r2SCAN-D4//ωB97X-D3(BJ) run on vapor-phase ligand metathesis of RuF₅ with SiH₂Cl₂ giving RuClF₄ and SiH₂ClF (remark: not checked against measurements) finished: activation enthalpy at 298 K (from separated reactants, quartet path) = -61.2 kJ/mol
r2SCAN-D4//PBE0-D3(BJ) run on the gas-phase reaction TiCp(NMe2)3 + NH3 → TiCp(NH2)(NMe2)2 + HNMe2 (remark: not checked against measurements; the barrier from the reactants' complex may be much higher) finished: activation enthalpy at 298 K (one step, from separated reactants) = 59.9 kJ/mol
ωB97M-V//ωB97X-D3(BJ) run on gas-phase silyl group transfer between Zn(CH₃)₂ and Si₂H₆ producing Zn(SiH₃)(CH₃) and SiH₃CH₃ (remark: not checked against measurements) finished: activation enthalpy at 298 K (from separated reactants, singlet path) = 152.2 kJ/mol
r2SCAN-D4//ωB97X-D3(BJ) run on gas-phase reaction Ru(chd)(CO)2 + Si(OH)(NH2)3 → RuH(OSi(NH2)3)(chd)(CO)2, second reactant: a molecular model of a silanol on nitride; surface modeled: silicon nitride; chd: 1,3-cyclohexadiene (remark: not checked against measurements; part of the path wasn't followed, so the barrier may be higher) finished: activation enthalpy at 298 K (from separated reactants, singlet path) = 70.4 kJ/mol